Calculated properties

With harmonic transition-state theory on optB88-vdW//rev-vdW-DF2, we obtain for *CH2CHCHC → *CHCHCHC + *H on C54-TiSi2(111) (Si-terminated) (remark: the same calculation in rev-vdW-DF2 missed its lab check on barriers; the surface itself rearranges) a decadic logarithm of the forward rate coefficient in s⁻¹ at 200 °C of 4.9, a decadic logarithm of the forward rate coefficient in s⁻¹ at 300 °C of 6.4, a decadic logarithm of the forward rate coefficient in s⁻¹ at 400 °C of 7.5 and a 300 °C reverse rate constant per site at unit coverages, log10(k/s⁻¹) of 7.1.
Calculations on a Zn atom (neighbours O at 1.90, 1.97 and 1.99 Å; nearest metal Zn at 2.90 Å; 1.99 Å from the defect) with the most spin in its sphere at an O vacancy (charge +1; the missing O was bonded to 4 Zn; nearest metals Zn at 2.0 Å, Zn at 2.0 Å, Zn at 2.1 Å, Zn at 2.2 Å and Zn at 2.8 Å) in non-crystalline Ga-Zn oxide of metal composition Ga:Zn = 1:5 with DFT-r2SCAN (remark: a learned potential made the glass; it may ionize in a larger cell; this form is never the stable one in HSE06) yield a local s spin magnetization inside the PAW sphere of 0.030 electrons, a np↑ − np↓ within the atomic PAW sphere of 0.024 electrons and a nd↑ − nd↓ in the atom's PAW sphere of 0.006 electrons.
With PBE0-D3(BJ), we obtain for the gas-phase reaction Sb(SiMe3)Cl2 → SbCl2 + SiMe3 a d(Sb-Si) to the leaving ligand in the reactant of 2.612 Å, a total bond order to the leaving ligand (Wiberg-Mayer analysis) of 0.88, a relaxed bond stiffness (inverse compliance) of the bond being cleaved of 125 N/m, a sum of Bader atomic charges over the leaving ligand in the reactant of 0.28 e and a vertical electronic dissociation energy (unrelaxed fragments) of 251 kJ mol⁻¹.
Calculations on gaseous PO(OMe)2⁻ (singlet, anion of: dimethoxooxophosphorus) with ωB97X-D3(BJ) yield a ZPE of 2.402 eV.
With DFT-PBEsol, we obtain for the Si adatom on the Si termination of C40-TaSi2(10-10) (most stable of the surface-atom displacements tried in the original surface cell) (remark: the same calculation in r2SCAN missed its lab check on pure metals' adatoms; its lowest form is Si vacancy plus 2 × Si adatom; a lower path may exist; this form of the face wouldn't be stable in equilibrium) an Em (∥ [010]) of 1.18 eV, an ETS − E(lowest metastable state) on the migration path along [010] of 0.85 eV, a barrier height for migration crosswise to [010] of 1.23 eV and an energy barrier for migration transverse to [010] from the lowest metastable minimum on the path of 0.90 eV.
Calculations on one H2O molecule in SiO2 glass of ordinary density modelled by the bond-switching method (most stable site in a single supercell, center 2.67 Å from the nearest unperturbed host atom, shortest guest–host distance d(H–O) = 1.87 Å) with r2SCAN+rVV10 (remark: not checked against measurements; the glass is a bond-switching model) yield a binding energy of the dissolved species in the host (free gas as zero, negative if bound) of -0.61 eV and a solution-energy zero-point correction ΔE_ZPE of 0.10 eV.
Calculations on a Ga atom (bonded to 4 O; 3.99 Å from the defect) at interstitial H (charge -1; as H on metal; nearest metals In at 1.8 Å, In at 2.1 Å, In at 3.1 Å, In at 3.5 Å and In at 3.7 Å) in non-crystalline In-Ga oxide of metal composition In:Ga = 3:1 with DFT-r2SCAN (remark: such values missed their lab check; a learned potential made the glass; usually not the lowest form at this charge) yield a quadrupole interaction constant C_Q of the ⁷¹Ga nucleus of 17.5 MHz and an EFG asymmetry parameter η of 0.57.
With PBEsol ΔSCF on r2SCAN geometries, we obtain for Mg on the Ga site complexed with O on the N site in hexagonal GaN (charge 0, atom: O with 3 Ga at 1.99 to 2.00 Å and 1 Mg at 2.05 Å, part of the defect) (remark: such values missed their lab check) an O 1s core-level shift with respect to O_N in the +1 charge state of -0.57 eV.
Calculations on substitutional Cr in diamond (C) (charge state 0, 2 unpaired spins, defect concentration 1e20 cm⁻³) with PBEsol (partly with r2SCAN force constants) + T-matrix and Boltzmann transport (remark: the same calculation in r2SCAN missed its lab check; leaves out scattering by the defect's spin or reorientation; from a small supercell, whose images affect the defect strongly) yield a lattice thermal conductivity κL at 200 K of 949 W m⁻¹ K⁻¹, a lattice thermal conductivity κL at 400 K of 493 W m⁻¹ K⁻¹ and a lattice thermal conductivity κL at 600 K of 420 W m⁻¹ K⁻¹.
Calculations on the process e⁻ + Si(SH)4 → Si(SH)3 + SH⁻ (dissociative attachment, gas phase) with r2SCAN-D4//ωB97X-D3(BJ) (remark: not checked against measurements) yield a thermodynamic threshold energy at 0 K of 1.29 eV.
With r2SCAN with semicore states, we obtain for an O atom (bonded to 3 In and 1 Ga at 1.85 to 2.30 Å) in amorphous InGaZnO4 quenched at 3 K/ps (defect-free, melt-quenched sample 8) (remark: such values missed their lab check; a learned potential made the glass) an electric quadrupole coupling constant C_Q of the O-17 nucleus of -3.19 MHz.
With DFT-PBEsol, we obtain for the Ti vacancy on Si/Ti-terminated FeB-type TiSi(010) (ideal cut) (remark: not checked against measurements; this ideal face wouldn't be stable in equilibrium) an E_f,eff (300 °C, stoichiometric bulk reference) of 0.55 eV.
With optB88-vdW//rev-vdW-DF2, we obtain for NiF3 (R-3) (remark: open d shells are described poorly without a U; on a k-mesh that can miss the band edges) a computed bandgap energy of 0.37 eV.
With a mean-field microkinetic model on optB88-vdW//rev-vdW-DF2 (worse than guessing on published processes), we obtain for thermal ALD of RhSi on Si-terminated MnP-type RhSi(011) (axes b < a < c) from RhCl3, then SiH3CH3 (doses: 10 Pa for 2 s then 100 Pa for 10 s, with 5 s purges) (remark: this model missed its lab check; growth from the precursor alone may be false; saturation is unsure, as dense layers rebuild the surface; self-limited growth, off the film's composition, with solid C favoured; not yet steady) a net GPC (Rh, 100 °C) of 0.48 atoms/nm² and a net GPC (Si, 100 °C) of 0.00 atoms/nm².
Calculations on the elementary step CH2CHCCH2O* + * → CHCHCCH2O* + H* on Ru(10-15) with harmonic transition-state theory on optB88-vdW//rev-vdW-DF2 (remark: the same calculation in rev-vdW-DF2 missed its lab check on barriers) yield a decadic logarithm of the forward rate coefficient in s⁻¹ at 200 °C of 10.5, a decadic logarithm of the forward rate coefficient in s⁻¹ at 300 °C of 10.9, a decadic logarithm of the forward rate coefficient in s⁻¹ at 400 °C of 11.2 and a 300 °C reverse rate constant per site at unit coverages, log10(k/s⁻¹) of 6.9.
With PBE0-D3(BJ)//ωB97X-D3(BJ), we obtain for SiFClBrI → SiClBrI + F (gas phase) (remark: not checked against measurements) a bond dissociation energy (BDE) at 0 K of 6.10 eV.
With r2SCAN-D4/SMD//B3LYP-D4, we obtain for the aqueous cleavage of the Si-O bond of Si(CH2NH2)(OH)2-OSiH3 (a cluster model of a low-k film or a silane's monolayer) by water (associative mechanism, in pure water, 3 extra water molecules treated explicitly) (remark: this method missed its lab check) a free energy of the pre-reaction complex with respect to the isolated reactants at 25 °C of -28.7 kJ mol⁻¹, a Gibbs free energy of the first transition state (Si-O bond formation and H transfer) relative to the separated reactants at 25 °C of 23.8 kJ mol⁻¹, a ΔG(INT) vs. separated reactants (adduct, 25 °C) of -9.8 kJ mol⁻¹, a G_rel(TS2) at 25 °C (Si–O bond rupture, isolated reactants = 0) of 14.4 kJ mol⁻¹ and a ΔG of the product complex vs. separated reactants (25 °C) of -30.0 kJ mol⁻¹.
Calculations on AsHCl2 → AsCl2 + H (gas phase) with CCSD(T)//ωB97X-D3(BJ) (remark: not checked against measurements) yield a bond dissociation energy (BDE) at 0 K of 2.78 eV.
Calculations on an isolated pair of neutral Ca atoms (lowest electronic state found, relative to the separate atoms) with scalar-relativistic MP2 (remark: not checked against measurements; less sure, as one determinant describes the pair poorly) yield an interaction energy at a separation of 0.25 Å of 5006.1 eV, an interaction energy at a separation of 1.6 Å of 13.92 eV, an interaction energy at a separation of 3.25 Å of 0.841 eV, an interaction energy at a separation of 3.5 Å of 0.554 eV and an interaction energy at a separation of 3.75 Å of 0.405 eV.
With r2SCAN ΔSCF on HSE06 geometries, we obtain for a Hf atom (bonded to 7 O at 2.06 to 2.33 Å; 3.3 Å into the amorphous HfO2 from the interface) in a stack of amorphous HfO2 on an amorphous SiO2 substrate (remark: atoms' shifts narrowly missed their lab check; one small model of the interface; the frozen core made Hf's shifts 21% too large in test molecules) a hafnium 4f binding energy minus its average over the interior of the amorphous HfO2 layer of 0.21 eV.
With ωB97M-V//r2SCAN+rVV10, we obtain for SiCl4 adsorbed on hydroxylated wurtzite ZnO(10-10), with 3.0 terminal OH, 3.0 bridging OH and 3.0 H2O per nm² (coverage 0.75 per nm², intact) (remark: not checked against measurements; partly dissociated, with a bond stretched by over 18%; at best metastable, as a reacted form is lower in r2SCAN+rVV10; a bond of the surface opens) an adsorption energy, negative when adsorption is favourable of -0.94 eV.
With DFT-HSE06, we obtain for wurtzite GaN doped with 4.17% In on the cation sites (fully relaxed, single Ga46In2N48 SQS, single domain) (remark: the same calculation in r2SCAN+rVV10 missed its lab check) a piezoelectric charge coefficient (d33) of 2.7 pm/V, a piezoelectric charge coefficient (d31) of -1.4 pm/V, a piezoelectric charge coefficient (d15) of -3.1 pm/V and a d33,f of a substrate-clamped film along the c axis of 2.02 pm/V.
With CCSD(T)//PBE0-D3(BJ), we obtain for the gas-phase reaction VOF3 → VOF2 + F an enthalpy of bond dissociation at 298 K of 479.1 kJ mol⁻¹.
With HSE06 on r2SCAN+rVV10 geometries, we obtain for P21/c ZrO2 co-doped with 3.12% Al and 3.12% Ga on the cation sublattice, charge-compensated by vacancies on 1.56% of O sites (cell and ions relaxed to zero stress, single Zr30AlGaO63 SQS cell) (remark: not checked against measurements) a computed bandgap energy (counting any defect levels) of 5.18 eV.
Calculations on the gas-phase reaction Ir(EtCp)(CO)2 → Ir(EtCp)(CO) + CO with r2SCAN-D4//PBE0-D3(BJ) (remark: not checked against measurements; a ground state's spin is unsure) yield a 298 K enthalpy of reaction of 297.8 kJ mol⁻¹.
Calculations on the capture of a free electron by vapor-phase Ge(SH)4 with dissociation to Ge(SH)3⁻ + SH with ωB97M-V//ωB97X-D3(BJ) (remark: not checked against measurements) yield a thermodynamic threshold energy at 0 K of 0.19 eV.
With PBEsol on HSE06 geometries, we obtain for B on the C site in 4H-SiC (4H polytype, charge 0, spin 1/2, on the quasi-cubic site of C, about C1 symmetry, nucleus: Si with 3 C at 1.87 to 1.91 Å and 1 B at 1.97 Å, 1.97 Å from the atom with the most spin) (remark: the isotropic part lacks core polarization) an isotropic hyperfine constant a(²⁹Si) of -14.7 MHz and an anisotropic HF interaction constant b for ²⁹Si (defined by A∥ = a + 2b) of -10.9 MHz.
With r2SCAN+rVV10, we obtain for the etch step (*Ge)2(*GeH)SiH + H(g) → (*Ge)(*GeH)SiH2 + *Ge• (H• breaking the Si-Ge back bond, from the Si side) on H-terminated Si0.5Ge0.5(100)-(2×1) with one H per dimer atom (at a site with one Si that starts bonded to H at 1.49, Ge at 2.38, Ge at 2.39 and Ge at 2.45 Å, whose 2.39 Å bond breaks, 1.22 nm² cell) (remark: its k-points omit Γ, so the gap may be too wide; one random arrangement of the alloy) a vacuum-aligned HOMO level of the starting slab of -5.06 eV and a lowest unoccupied orbital energy of the initial slab on the absolute vacuum scale of -3.38 eV.
With DFT-HSE06, we obtain for H_i near the Al2O3/GaN(0001) interface (3.7 Å into the amorphous Al2O3 from interface 1, the Ga face, (0001), of GaN against Al2O3, bonded to 1 O at charge +1, bonded to 1 Al at charge -1, Fermi level at the VBM of GaN, against H2 molecules) (remark: one site in one model; not checked against measurements) a defect formation energy in charge state 0 of 2.40 eV and a defect formation energy in charge state -1 of 3.42 eV.
With ωB97M-V//PBE0-D3(BJ), we obtain for the gas-phase reaction MoO2Cl2(C2H4) → MoO2Cl2 + C2H4 (remark: this method missed its lab check; a ligand is only loosely held) an enthalpy of bond dissociation at 298 K of 10.5 kJ mol⁻¹, a Gibbs free energy change of the reaction at 298 K and 1 bar of -24 kJ mol⁻¹, a Gibbs free energy change of the reaction at 500 K and 1 bar of -50 kJ mol⁻¹ and a Gibbs free energy change of the reaction at 700 K and 1 bar of -76 kJ mol⁻¹.
Calculations on the reaction SiH2CH2CHCH2* → SiHCH2CHCH2* + H* on Si-terminated CoSi2(111) with harmonic transition-state theory on r2SCAN+rVV10//rev-vdW-DF2 (remark: the same calculation in rev-vdW-DF2 missed its lab check on barriers) yield a decadic logarithm of the forward rate coefficient in s⁻¹ at 200 °C of 10.0, a decadic logarithm of the forward rate coefficient in s⁻¹ at 300 °C of 10.5, a decadic logarithm of the forward rate coefficient in s⁻¹ at 400 °C of 10.9 and a 300 °C reverse rate constant per site at unit coverages, log10(k/s⁻¹) of 7.6.
Calculations on the band of the Si-H stretch of SiH2 bonded to C and Ge (2 modes per cell) at the reacting site after the step SiH3CH3(g) → SiH2CH3* + H* (at the two atoms of one dimer (bare Si and bare Ge)) on clean Si(001)-(2×1) surface (computational cell 2.4 nm² in area) with rev-vdW-DF2 (remark: the product may have lower forms) yield an intensity-weighted average harmonic wavenumber of 2112 1/cm.